Computed values

At the HSE06 level, Cd1 Mg1 P4 Si2 (I$\bar{4}$, No. 82) shows a formation enthalpy of -0.39 eV/atom.
According to r2SCAN, Ti2TaSn (Cmcm) has a dimensionless electron–phonon coupling λ$_{el}$-ph of 0.494 and an electron mean free path (EMFP) at room temperature of 2.723 nm.
At the HSE06 level, B2NP (P-4m2) (remark: without LO-TO splitting) shows a highest-frequency Γ mode without LO–TO splitting of 953 cm^-1.
According to r2SCAN, Cr3FeAl4 (P4/mmm) (remark: not the ground state; without LO-TO splitting) has a highest-frequency Γ mode without LO–TO splitting of 345 cm^-1.
At the BEEF-vdW level, the magnesium copper fluoride MgCuF$_4$ (P2$_1$/c, No. 14) shows a formation enthalpy of -2.65 eV/atom.
According to r2SCAN, LuGa3SiGe3O14 (C2/m) has a one-third of the trace of the high-frequency dielectric tensor of 4.252 and a mean long-wavelength refractive index of 2.062.
According to r²SCAN+D3(BJ), Br1 Mg1 O1 (C2/m, No. 12) has a lowest optical-branch frequency at the BZ center (negative for an imaginary mode) of -175.9 cm^-1.
According to HSE06, the radium aluminum indium telluride RaAlInTe$_4$ (I222, No. 23) has a computed E$_{gap}$ of 2.01 eV.